DFT results

formula & symmetry & system & theory & result \\
\hline
YCo3Zn2 & P6/mmm & wavelength: 633, thickness: 10 & r2SCAN meta-GGA & least plasma energy over polarisations 3.43 eV; ratio of the second-greatest to the greatest of the three principal plasma energies 0.58; reflectance at 633 nm 57 %; plasmonic quality −ε1/ε2 at 633 nm 0.19; lightness L* 80; redness a* 0.00 \\
trigonal Ca$_2$YN$_2$ & P-3m1 & wavelength: 633, thickness: 10 & r2SCAN meta-GGA & least plasma energy over polarisations 0.40 eV; width of the clear window above the lowest plasmon 0.74 eV; reflectance at 633 nm 20 %; plasmonic quality −ε1/ε2 at 633 nm 0.00; lightness L* 56; redness a* -5 \\
tetragonal YNi$_2$Ge$_2$ & I4/mmm & wavelength: 633, thickness: 10 & r2SCAN meta-GGA & least plasma energy over polarisations 4.50 eV; reflectance at 633 nm 40 %; plasmonic quality −ε1/ε2 at 633 nm 0.00; lightness L* 69; redness a* 0.00; yellowness b* -1 \\
orthorhombic PaTaN$_3$ & Cmcm & wavelength: 633, thickness: 10 & r2SCAN meta-GGA & least plasma energy over polarisations 1.19 eV; ratio of the second-greatest to the greatest of the three principal plasma energies 0.35; reflectance at 633 nm 37 %; plasmonic quality −ε1/ε2 at 633 nm 0.00; lightness L* 67; redness a* 1 \\
rhombohedral W$_8$Os$_2$C$_7$ & R-3m & wavelength: 633, thickness: 10 & r2SCAN meta-GGA & least plasma energy over polarisations 1.25 eV; reflectance at 633 nm 45 %; plasmonic quality −ε1/ε2 at 633 nm 0.00; lightness L* 75; redness a* -2; yellowness b* -3 \\
tetragonal Na$_4$PdAuH$_4$ & P4/mmm & wavelength: 633, thickness: 10 & r2SCAN meta-GGA & least plasma energy over polarisations 0.45 eV; width of the clear window above the lowest plasmon 0.00 eV; reflectance at 633 nm 47 %; plasmonic quality −ε1/ε2 at 633 nm 0.65; lightness L* 74; redness a* -5 \\